We ran r²SCAN on monoclinic Sc<sub>4</sub>SiSe<sub>3</sub> [P2/c, no. 13] and found that its mean Bader basin volume V<sub>Bader</sub> of Sc is 11.5 Å³, its mean Bader basin volume V<sub>Bader</sub> of Si is 29.8 Å³ and its mean Bader basin volume V<sub>Bader</sub> of Se is 29.5 Å³.
We ran r2SCAN+U on cubic RbMg<sub>4</sub>Mn<sub>6</sub>O<sub>15</sub> [Im-3m, no. 229] and found that its mean Bader basin volume V<sub>Bader</sub> of Rb is 24.8 Å³, its mean Bader basin volume V<sub>Bader</sub> of Mg is 4.6 Å³, its mean Bader basin volume V<sub>Bader</sub> of Mn is 7.1 Å³ and its mean Bader basin volume V<sub>Bader</sub> of O is 13.3 Å³.
We ran r2SCAN+rVV10 on orthorhombic NaAgSrBr<sub>4</sub> [Imma, no. 74] and found that its mean Bader basin volume V<sub>Bader</sub> of Na is 9.4 Å³, its mean Bader basin volume V<sub>Bader</sub> of Ag is 25.5 Å³, its mean Bader basin volume V<sub>Bader</sub> of Sr is 19.3 Å³ and its mean Bader basin volume V<sub>Bader</sub> of Br is 41.1 Å³.
When Rh5Ir [Cmmm] is calculated with r²SCAN, the mean Bader basin volume V<sub>Bader</sub> of Rh is 13.5 Å³ and the mean Bader basin volume V<sub>Bader</sub> of Ir is 15.2 Å³.
When hexagonal ThIrAl [P-62m, no. 189] is calculated with r²SCAN, the mean Bader basin volume V<sub>Bader</sub> of Th is 21.3 Å³, the mean Bader basin volume V<sub>Bader</sub> of Ir is 30.5 Å³ and the mean Bader basin volume V<sub>Bader</sub> of Al is 10.1 Å³.
We ran r²SCAN on orthorhombic Rh<sub>2</sub>Be<sub>7</sub> [Cmcm, no. 63] and found that its mean Bader basin volume V<sub>Bader</sub> of Rh is 24.9 Å³ and its mean Bader basin volume V<sub>Bader</sub> of Be is 2.3 Å³.
When orthorhombic Sc<sub>3</sub>Cu<sub>3</sub>Ga<sub>8</sub> [Immm, no. 71] is calculated with r²SCAN, the mean Bader basin volume V<sub>Bader</sub> of Sc is 11.9 Å³, the mean Bader basin volume V<sub>Bader</sub> of Cu is 14.2 Å³ and the mean Bader basin volume V<sub>Bader</sub> of Ga is 18.1 Å³.
We ran r²SCAN on Zr2Sb [Pnma] and found that its mean Bader basin volume V<sub>Bader</sub> of Zr is 18.7 Å³ and its mean Bader basin volume V<sub>Bader</sub> of Sb is 30.8 Å³.
We ran r²SCAN on hexagonal MgAg<sub>6</sub>Zn [P-6m2, no. 187] and found that its mean Bader basin volume V<sub>Bader</sub> of Mg is 6.0 Å³, its mean Bader basin volume V<sub>Bader</sub> of Ag is 19.2 Å³ and its mean Bader basin volume V<sub>Bader</sub> of Zn is 14.0 Å³.
When cubic ScRuRhSb [F-43m, no. 216] is calculated with r²SCAN, the mean Bader basin volume V<sub>Bader</sub> of Sc is 9.8 Å³, the mean Bader basin volume V<sub>Bader</sub> of Ru is 18.7 Å³, the mean Bader basin volume V<sub>Bader</sub> of Rh is 18.4 Å³ and the mean Bader basin volume V<sub>Bader</sub> of Sb is 18.6 Å³.
We ran r²SCAN on monoclinic Sc<sub>2</sub>Co<sub>2</sub>Si [C2/c, no. 15] and found that its mean Bader basin volume V<sub>Bader</sub> of Sc is 11.0 Å³, its mean Bader basin volume V<sub>Bader</sub> of Co is 17.4 Å³ and its mean Bader basin volume V<sub>Bader</sub> of Si is 19.0 Å³.
When triclinic BaCa<sub>2</sub>AgF<sub>8</sub> [P-1, no. 2] is calculated with r²SCAN, the mean Bader basin volume V<sub>Bader</sub> of Ag is 16.1 Å³, the mean Bader basin volume V<sub>Bader</sub> of Ba is 22.8 Å³, the mean Bader basin volume V<sub>Bader</sub> of Ca is 11.9 Å³ and the mean Bader basin volume V<sub>Bader</sub> of F is 14.9 Å³.
When rhombohedral Ba<sub>3</sub>Pt<sub>2</sub> [R-3m, no. 166] is calculated with r2SCAN+rVV10, the mean Bader basin volume V<sub>Bader</sub> of Ba is 39.6 Å³ and the mean Bader basin volume V<sub>Bader</sub> of Pt is 40.1 Å³.
When hexagonal BaRh<sub>3</sub>Ga<sub>2</sub> [P6/mmm, no. 191] is calculated with r²SCAN, the mean Bader basin volume V<sub>Bader</sub> of Ba is 23.5 Å³, the mean Bader basin volume V<sub>Bader</sub> of Rh is 19.9 Å³ and the mean Bader basin volume V<sub>Bader</sub> of Ga is 13.3 Å³.
We ran r²SCAN on BaIr2Ga9 [P6/mmm] and found that its mean Bader basin volume V<sub>Bader</sub> of Ba is 27.4 Å³, its mean Bader basin volume V<sub>Bader</sub> of Ir is 21.8 Å³ and its mean Bader basin volume V<sub>Bader</sub> of Ga is 17.7 Å³.
We ran r²SCAN on tetragonal Ca<sub>2</sub>RhGa<sub>7</sub> [P-4m2, no. 115] and found that its mean Bader basin volume V<sub>Bader</sub> of Ca is 14.3 Å³, its mean Bader basin volume V<sub>Bader</sub> of Rh is 22.5 Å³ and its mean Bader basin volume V<sub>Bader</sub> of Ga is 19.8 Å³.
When trigonal ErAl<sub>2</sub>Ge<sub>2</sub> [P-3m1, no. 164] is calculated with r²SCAN, the mean Bader basin volume V<sub>Bader</sub> of Er is 16.9 Å³, the mean Bader basin volume V<sub>Bader</sub> of Al is 9.1 Å³ and the mean Bader basin volume V<sub>Bader</sub> of Ge is 33.3 Å³.
When AlAsO4 [Cmcm] is calculated with r²SCAN, the mean Bader basin volume V<sub>Bader</sub> of Al is 3.3 Å³, the mean Bader basin volume V<sub>Bader</sub> of As is 7.3 Å³ and the mean Bader basin volume V<sub>Bader</sub> of O is 13.0 Å³.
We ran r2SCAN+rVV10 on RbAg2PS4 [I-42m] and found that its mean Bader basin volume V<sub>Bader</sub> of Rb is 24.2 Å³, its mean Bader basin volume V<sub>Bader</sub> of Ag is 22.2 Å³, its mean Bader basin volume V<sub>Bader</sub> of P is 10.4 Å³ and its mean Bader basin volume V<sub>Bader</sub> of S is 25.8 Å³.
We ran r2SCAN+rVV10 on Tl2MnGaSe4 [I-4] and found that its mean Bader basin volume V<sub>Bader</sub> of Tl is 29.6 Å³, its mean Bader basin volume V<sub>Bader</sub> of Mn is 14.1 Å³, its mean Bader basin volume V<sub>Bader</sub> of Ga is 14.3 Å³ and its mean Bader basin volume V<sub>Bader</sub> of Se is 31.3 Å³.
We ran r2SCAN+rVV10 on tetragonal RbAc<sub>2</sub>AlS<sub>5</sub> [I4/mcm, no. 140] and found that its mean Bader basin volume V<sub>Bader</sub> of Rb is 25.9 Å³, its mean Bader basin volume V<sub>Bader</sub> of Al is 5.0 Å³, its mean Bader basin volume V<sub>Bader</sub> of Ac is 23.8 Å³ and its mean Bader basin volume V<sub>Bader</sub> of S is 31.3 Å³.
We ran r²SCAN on monoclinic NH<sub>4</sub>ScAs<sub>2</sub>O<sub>7</sub> [P2<sub>1</sub>/c, no. 14] and found that its mean Bader basin volume V<sub>Bader</sub> of N is 16.0 Å³, its mean Bader basin volume V<sub>Bader</sub> of H is 2.6 Å³, its mean Bader basin volume V<sub>Bader</sub> of Sc is 8.4 Å³, its mean Bader basin volume V<sub>Bader</sub> of As is 7.9 Å³ and its mean Bader basin volume V<sub>Bader</sub> of O is 17.0 Å³.
When RbCuZrTe2S [Cmcm] is calculated with r2SCAN+rVV10, the mean Bader basin volume V<sub>Bader</sub> of Rb is 26.4 Å³, the mean Bader basin volume V<sub>Bader</sub> of Cu is 13.9 Å³, the mean Bader basin volume V<sub>Bader</sub> of Zr is 14.2 Å³, the mean Bader basin volume V<sub>Bader</sub> of Te is 40.2 Å³ and the mean Bader basin volume V<sub>Bader</sub> of S is 26.1 Å³.
We ran r²SCAN on orthorhombic BiIn<sub>2</sub>SbO<sub>8</sub> [Cmmm, no. 65] and found that its mean Bader basin volume V<sub>Bader</sub> of Bi is 13.0 Å³, its mean Bader basin volume V<sub>Bader</sub> of In is 11.4 Å³, its mean Bader basin volume V<sub>Bader</sub> of Sb is 9.3 Å³ and its mean Bader basin volume V<sub>Bader</sub> of O is 13.6 Å³.